Simulation summary

Crystal & Space group & Case & Method & Remark & Result \\
\hline
TiAg3Te4 & P-43m & - & mBEEF & - & energy of formation -0.40 eV/atom \\
BaMn$_{2}$Sb$_{2}$ & I4/mmm & +2% uniaxial strain along [100] & LDA & not the ground state & net moment 1.33 μB/atom \\
V$_{3}$S$_{4}$Se$_{2}$ & P3m1 & on the lattice of Sn3S4Se2 & PBEsol+DMFT & - & largest lasting moment of a d shell in the paramagnet 1.333 μB; largest instantaneous moment of a d shell 2.045 μB; mass enhancement of the quasiparticles 2.343 \\
Nb$_{2}$TiMo & Cmm2 & - & MS-PBEl & - & density of states within about 0.2 eV of the Fermi level 1.288 states/eV per atom; mean Fermi velocity 3.412 10⁵ m/s \\
ordered MgCuAs$_{0.5}$P$_{0.5}$ & Imma & - & rMS-RPBEl & - & volume 15.9 Å³/atom \\
ZrTi$_{5}$C$_{6}$ & P$\bar{3}$m1 & - & SCAN & - & calculated band gap 0.00 eV \\
ordered InTe$_{0.5}$Se$_{0.5}$ & R3m & - & MACE-MPA-0+D3(BJ) (machine-learned potential) & - & bulk modulus 25 GPa \\
TiIrGe & P-6m2 & - & SevenNet-l3i5 (machine-learned potential) & - & lowest optical phonon at the zone centre (negative if imaginary) -84.49 cm⁻¹ \\
Pb$_{4}$SnS$_{3}$TeSe & Imm2 & - & PBEsol & - & volume 27.4 Å³/atom \\
Ti$_{3}$Rh & Pm$\bar{3}$n & - & PET-OMAD-S (machine-learned potential) & - & lowest optical phonon at the zone centre (negative if imaginary) 149.3 cm⁻¹ \\
CaPd$_{5}$ & P6/mmm & - & PBEsol & - & bulk modulus 138 GPa \\
CdAgPt$_{2}$In$_{2}$ & P$\bar{4}$m2 & - & PBEsol & - & density of states within about 0.2 eV of the Fermi level 0.439 states/eV per atom; shear modulus (Hill average) 11.24 GPa; Young's modulus (Hill average) 32.57 GPa; elastic constant C11 122.4 GPa; elastic constant C12 101.1 GPa; elastic constant C13 98.59 GPa \\
Pd$_{2}$Ag$_{2}$Al & I4/mmm & - & optB88-vdW & - & energy of formation -0.48 eV/atom \\
Hf$_{3}$NbRu$_{2}$Zn$_{2}$ & I4mm & - & PET-OMAD-S (machine-learned potential) & - & transverse speed of sound in a polycrystal 2.208 km/s; elastic Debye temperature 288.6 K \\
ZrSi$_{3}$Ge$_{4}$ & R3m & - & mBEEF & - & hole mass (harmonic mean over directions) 0.269 m_e \\
Ca$_{2}$AgSn & Fm$\bar{3}$m & - & HSE06 & - & volume 27.0 Å³/atom \\